DFT results

[r²SCAN] Zr3Bi2N2 [P-3m1, #164]: atomic volume = 19.2 Å^3/atom
[r²SCAN] Ni5Pt3 [Cmmm, #65]: E_f = -0.10 eV/atom
[r²SCAN] Hf8Cd8O [Pmm2, #25], spin polarisation off: calculated density = 10.88 g cm⁻³, cohesive energy = 3.90 eV/atom, density of states at the Fermi level = 0.594 per eV per atom
[r2SCAN+rVV10] K3SbO3 [P213]: shear modulus μ = 11 GPa, modulus of elasticity in tension = 30 GPa
[the study of a defect in HSE06 (with r2SCAN+rVV10's lattice and size correction)] Ge2ON2 [Imm2], interstitial H: HSE06 donor level of Hi below the conduction band minimum = 0.55 eV, acceptor transition level of the defect above the valence band maximum (HSE06) = 3.83 eV, HSE06-calculated depth ΔE of the deepest defect level from the closer of Ec and Ev = 0.55 eV, HSE06 formation energy of H_i⁺ at the VBM (H2 gas reference) = -1.82 eV
[r2SCAN+U] Mg2Ni3O8 [C2/m, #12]: magnetic moment per atom = 0.00 μB/atom
[r²SCAN] La2Bi4O9 [P1]: calculated band-gap energy = 2.62 eV
[r2SCAN+rVV10] CsHf2Ge2As2 [I4/mmm, #139]: shear modulus μ = 41 GPa, modulus of elasticity in tension = 103 GPa
[r²SCAN] Ni11Ir24In [Pmmm, #47]: atomic volume = 13.3 Å^3/atom
[HSE06] ordered Ga0.5Al0.5S [C2/c, #15]: calculated Eg (direct) = 2.35 eV, calculated electronic band gap Eg with SOC included = 2.28 eV
[r²SCAN] BaSi2O2N2 [Pbcn], (100) surface, against: ZnO: depth of the valence band maximum below the vacuum level in semilocal DFT = 2.56 eV, electron affinity χ from a semilocal functional = -0.96 eV
[r²SCAN] Ni2Zn3 [I4/mmm, #139], neutral vacant Ni site, nickel chemical potential at its upper limit: defect formation enthalpy ΔHf = 0.88 eV
[HSE06] BZT (Ba3ZnTa2O9): E_f = -2.92 eV/atom
[r²SCAN] CaInN [P4/nmm]: magnetic moment per atom = 0.00 μB/atom
[r²SCAN] Zr3Ge [P42/n, #86]: incompressibility = 116 GPa
[r2SCAN+rVV10] Sr3BrCl5 [C2/m, #12]: atomic volume = 33.8 Å^3/atom